First-principles data

Zn at the Σ5(001) twist GB in fcc Ir, taking the place of iridium atoms, 1.35 solute atoms per square nanometre; r2SCAN; min. Zn-Ir interatomic distance, d_min 2.77 Å; Bader partial charge on the Zn solute 0.69 e; expansion normal to the boundary relative to the clean boundary 0.00 Å